First-principles data

[HSE06] cubic Rb2NaAsCl6 in Fm-3m, cubic: threshold energy for strong absorption (10 per micrometer) = 4.254 eV, spectral reflectance at 589 nm = 9.177 %, RI at 589 nm = 1.869, extinction coefficient k at 589 nm = 0.000, RI at 193 nm = 2.354, extinction coefficient k at 193 nm = 0.719
[HSE06] tetragonal YAgF4 in P4/mmm, tetragonal: threshold energy for strong absorption (10 per micrometer) = 7.706 eV, spectral reflectance at 589 nm = 4.098 %, RI at 589 nm = 1.508, extinction coefficient k at 589 nm = 0.000, RI at 193 nm = 1.651, extinction coefficient k at 193 nm = 0.024
[r²SCAN0] tetragonal KNaRb2Se2 in P4mm, tetragonal: threshold energy for strong absorption (10 per micrometer) = 3.985 eV, spectral reflectance at 589 nm = 9.678 %, RI at 589 nm = 1.903, extinction coefficient k at 589 nm = 0.000, RI at 193 nm = 2.032, extinction coefficient k at 193 nm = 1.175
[r2SCAN] rhombohedral copper aluminum dioxide in R-3m, rhombohedral: threshold energy for strong absorption (10 per micrometer) = 3.067 eV, spectral reflectance at 589 nm = 16.04 %, RI at 589 nm = 2.330, extinction coefficient k at 589 nm = 0.106, RI at 193 nm = 1.959, extinction coefficient k at 193 nm = 0.577
[r2SCAN] cubic CsRbHgTe in F-43m, cubic: threshold energy for strong absorption (10 per micrometer) = 2.392 eV, spectral reflectance at 589 nm = 25.96 %, RI at 589 nm = 3.078, RI at 193 nm = 2.080, extinction coefficient k at 193 nm = 1.354
[rMGGAC] tetragonal LiBa2NS in P4/mmm, tetragonal (remark: doubtful: so small a gap may close between the k-points): threshold energy for strong absorption (10 per micrometer) = 2.571 eV, spectral reflectance at 589 nm = 17.65 %, RI at 589 nm = 2.393, extinction coefficient k at 589 nm = 0.332, RI at 193 nm = 2.061, extinction coefficient k at 193 nm = 1.163
[GW (G0W0 from PBE)] YSeCl in F-43m, on the lattice of LaSeCl: threshold energy for strong absorption (10 per micrometer) = 4.329 eV, spectral reflectance at 589 nm = 15.34 %, RI at 589 nm = 2.288, extinction coefficient k at 589 nm = 0.000, RI at 193 nm = 1.727, extinction coefficient k at 193 nm = 1.960
[HSE06] CaMg2NBi in P4/mmm, on the lattice of CaMg2NSb: threshold energy for strong absorption (10 per micrometer) = 1.938 eV, spectral reflectance at 589 nm = 33.38 %, RI at 589 nm = 3.632, extinction coefficient k at 589 nm = 0.594, RI at 193 nm = 1.398, extinction coefficient k at 193 nm = 1.991
[PBEsol] orthorhombic rubidium iodate in Pmn21, orthorhombic, cell parameters taken from CsIO3: threshold energy for strong absorption (10 per micrometer) = 3.408 eV, spectral reflectance at 589 nm = 13.15 %, RI at 589 nm = 2.138, extinction coefficient k at 589 nm = 0.000, RI at 193 nm = 1.685, extinction coefficient k at 193 nm = 0.815